{"compound": "InGaZnO4 (amorphous, quench rate = 270 K/ps)", "system": "10 O atoms (those within 4 Å of the defect) at an O vacancy (charge +2; the missing O was bonded to 1 In, 1 Ga and 1 Zn; nearest metals In at 1.9 Å, Zn at 2.0 Å, Ga at 2.5 Å, Ga at 3.1 Å and Ga at 3.3 Å)", "method": "DFT (r2SCAN)", "remark": "not checked against measurements; a learned potential made the glass; without the cell's charged background, about 0.2 eV higher per unit of positive charge", "average O 1s XPS binding-energy shift (initial-state approximation, referenced to the same atoms without the defect) [eV]": 0.18}